Calculated properties

a-GaZnO (Ga:Zn = 5:1), O atom (of a hydroxyl; neighbours Ga at 2.01 Å (which has 4 O), Ga at 2.01 Å (3 O); H at 0.970 Å; 0.97 Å from the defect) at interstitial H (charge -1; as a hydroxyl; nearest metals Ga at 2.4 Å, Ga at 2.5 Å, Ga at 2.6 Å, Ga at 3.1 Å and Ga at 3.2 Å)
functional: r²SCAN ΔSCF
remark: a learned potential made the glass; metals trap two of the electrons; includes a lasting rearrangement of the glass; without the cell's charged background, about 0.2 eV higher per unit of positive charge
XPS chemical shift ΔEb of the O 1s level relative to its mean in the defect-free film: 1.38 eV

(11̄00) GaN capped with SiO₂, O atom (bonded to 1 H at 0.97 Å, 1 Si at 1.71 Å and 1 Ga at 2.00 Å; 1.7 Å from the defect's centre; 0.9 Å into the amorphous SiO2 from the interface) at a Ga dangling bond (backed by three N) with added H (charge +2; 0.3 Å into the amorphous SiO2 from the interface) in a stack
functional: PBEsol ΔSCF on HSE06 geometries
remark: atoms' shifts narrowly missed their lab check; one small model of the interface; the passivant doesn't stay bonded at the defect; a bond of the stack has broken; the defect has rebonded away from its first site
O 1s BE shift (reference: mean peak position inside the amorphous SiO₂, defect absent): 2.84 eV
initial-state contribution to the O 1s core-level shift relative to the mean line position inside defect-free amorphous SiO₂: 3.44 eV
screening contribution to the O 1s binding-energy shift with respect to the average inside the a-SiO₂ without the defect: -0.60 eV

a-HfO₂-coated a-InGaZn₄O₇, O atom (bonded to 1 H at 1.00 Å and 2 Hf at 2.07 to 2.21 Å; bonded to the added H; 2.2 Å into the amorphous HfO2 from the interface) at an O vacancy with added 2 H (charge +4; 1.8 Å into the amorphous HfO2 from the interface) in a stack
functional: PBEsol ΔSCF on HSE06 geometries
remark: atoms' shifts narrowly missed their lab check; one small model of the interface; includes a wider rearrangement of the stack; the passivant doesn't stay bonded at the defect
O 1s BE shift (reference: mean peak position inside the amorphous HfO₂, defect absent): 2.12 eV
initial-state contribution to the O 1s core-level shift relative to the mean line position inside defect-free amorphous HfO₂: 1.47 eV
screening contribution to the O 1s binding-energy shift with respect to the average inside the a-HfO₂ without the defect: 0.65 eV

hydroxylated hexagonal La₂O₃(0001) (10.0 OH/nm²), surface O atom (bonded to H and 2 La, and to Ta of the adsorbate; donating an H bond to O; 0.1 Å above the adsorbate-free surface's top heavy atom) beside the adsorbed product of the step O-H* + Ta(NMe2)5 → O-Ta(NMe2)4* + HNMe2, areal coverage of 0.83 per square nanometer
functional: HSE06 ΔSCF on r²SCAN+rVV10 geometries
remark: its lab check passed, but had no case like this; one of several forms of this termination; the surface is metastable, as it has a lower form; the substrate's O line converged slowly; the product may have lower forms; a little less sure, as it converged slowly
O 1s BE shift from the substrate signal: 2.62 eV

a-HfO₂-coated a-Al₂O₃, O atom (bonded to 3 Al at 1.77 to 1.83 Å; 2.4 Å from the defect's centre; 3.8 Å into the amorphous Al2O3 from the interface) at an O vacancy (charge +2; 3.1 Å into the amorphous Al2O3 from the interface) in a stack
functional: HSE06 ΔSCF
remark: atoms' shifts narrowly missed their lab check; one small model of the interface; atoms move off their sites; the defect has rebonded away from its first site
O 1s BE shift (reference: mean peak position inside the amorphous Al₂O₃, defect absent): 1.31 eV

non-crystalline InGaZnO₄ formed by cooling at 3 kelvin per picosecond, O atom (neighbours Ga at 1.77 Å (which has 3 O), Ga at 1.83 Å (4 O), Zn at 2.08 Å (5 O); 3.12 Å from the defect) at an O vacancy (charge +2; the missing O was bonded to 1 In, 1 Ga and 1 Zn; nearest metals In at 2.1 Å, Ga at 2.4 Å, Zn at 2.7 Å, Ga at 3.6 Å and Ga at 3.7 Å)
functional: r²SCAN ΔSCF
remark: not checked against measurements; a learned potential made the glass; includes a lasting rearrangement of the glass; without the cell's charged background, about 0.2 eV higher per unit of positive charge
XPS chemical shift ΔEb of the O 1s level relative to its mean in the defect-free film: 1.22 eV

a-HfO₂-coated a-InGaZnO₄, O atom (bonded to 3 Hf at 2.04 to 2.13 Å; 2.7 Å from the defect's centre; 1.7 Å into the amorphous HfO2 from the interface) at an O vacancy with added H (charge +3; 2.7 Å into the amorphous HfO2 from the interface) in a stack
functional: PBEsol ΔSCF on HSE06 geometries
remark: atoms' shifts narrowly missed their lab check; one small model of the interface; includes a wider rearrangement of the stack; atoms move off their sites; the passivant doesn't stay bonded at the defect
O 1s BE shift (reference: mean peak position inside the amorphous HfO₂, defect absent): 0.75 eV
initial-state contribution to the O 1s core-level shift relative to the mean line position inside defect-free amorphous HfO₂: 0.72 eV
screening contribution to the O 1s binding-energy shift with respect to the average inside the a-HfO₂ without the defect: 0.03 eV

adsorbate-free Mo (110) facet, O atom (bonded to C and Si) of intact adsorbed SiPh(OMe)3, areal coverage of 0.65 per square nanometer
functional: r²SCAN ΔSCF on r²SCAN+rVV10 geometries
remark: not checked against measurements; the hole is probably overscreened in this small cell; a charge-transfer final state, so the main line may lie higher
core-level O 1s binding-energy shift (relative to O bonded to C and Si in gaseous SiPh(OMe)3, after adding the adsorbate-free surface's work function): 0.02 eV
final-state (screening) part of the O 1s shift (relative to O bonded to C and Si in gaseous SiPh(OMe)3, after adding the adsorbate-free surface's work function): -1.67 eV